Calculated properties

Within r²SCAN, RuAl8 (I4/mmm) is found to have an average volume per atom of 15.2 Å3/atom.

Within SevenNet-l3i5 (machine-learned potential), the (110) surface of TiNb2As (I-4) (14.4 Å film) is found to have a specific surface energy of 1.35 J/m^2.

Within HISS, YSc4InN6 (P-3m1) is found to have a calculated largest eigenvalue gap in the neighborhood of the Fermi level of 1.872 eV and a calculated energy of the lowest unoccupied state relative to the highest occupied state of 1.872 eV.

The (110) surface of intermetallic IrNi$_3$ (P4/mmm) (9.2 Å film) was studied in HISS (remark: doubtful: the cells may be in different spin or electronic states, so their differences needn't come from the stated change), where its net spin moment equals 1.03 μB per atom.

The (001) surface of Ir6CoGa5 (Immm) (12.7 Å film) was studied in HSE, where its net spin moment equals 0.21 μB per atom.

Cd₄Hg₂SeSTe₄ (#21) was studied in r²SCAN, where its average volume per atom equals 32.5 Å3/atom.

The (100) surface of RuRh4Pt4 (I4/mmm) (12.2 Å film) was studied in GGA-PBEsol, where its specific surface energy equals 2.61 J/m^2.

Within HSE06+D3(BJ), V$_{\mathrm{Sn}}$ (q = 0) (next to 4 S and 2 Se) in HfS$_7$SeSn$_3$ (Cm) (24-atom cell) is found to have a calculated largest eigenvalue gap in the neighborhood of the Fermi level of 0.549 eV and a calculated energy of the lowest unoccupied state relative to the highest occupied state of 0.549 eV.

Within HSE, BaCaTe2 (R-3m) is found to have a calculated E$_g$ of 2.22 eV.

RbAgHgSe2 (C2/m) was studied in SevenNet-0 (machine-learned potential) (remark: doubtful: it relaxed to a cell whose proportions differ from the given one's by over 8%), where its polycrystalline shear modulus in the Voigt-Reuss-Hill approximation equals 5.92 GPa, its Hill-averaged Young's modulus equals 16.03 GPa, its Poisson's ratio from the Hill-averaged bulk and shear moduli equals 0.354, its longitudinal sound speed in the polycrystalline material equals 2.163 km/s, its transverse sound velocity v$_t$ of the polycrystalline aggregate equals 1.028 km/s and its Debye temperature Θ$_D$ from the average sound velocity equals 107.7 K.

Within r²SCAN, potassium barium uranium oxide (K$_4$BaU$_3$O$_{12}$) (Im$\bar{3}$m) is found to have a calculated largest eigenvalue gap in the neighborhood of the Fermi level of 2.241 eV and a calculated energy of the lowest unoccupied state relative to the highest occupied state of 2.241 eV.

Rb2PdCl3I (Amm2) was studied in HSE, where its calculated E$_g$ (direct) equals 2.404 eV.

Within r²SCAN, ordered Cd₀.₂Hg₀.₈Se₀.₂S₀.₂Te₀.₆ (#6) is found to have an energy of mixing ΔE$_{mix}$ (reference states: CdHg$_4$Se$_2$Te$_3$ and CdHg$_4$S$_2$Te$_3$, both in space group R3m) of -0.348 meV/atom.

Within r²SCAN, sodium iridium oxide (Na$_2$IrO$_4$) (C2/m) is found to have an average volume per atom of 11.9 Å3/atom.

Within GGA-PBEsol, the (010) surface of zirconium vanadium sulfide (ZrVS$_4$) (Pc) (18.1 Å film) is found to have a net spin moment of 0.17 μB per atom.

Within GGA-PBEsol, intermetallic Zr$_4$PtGa (P4/mcc) is found to have an enthalpy of formation of -0.62 eV per atom.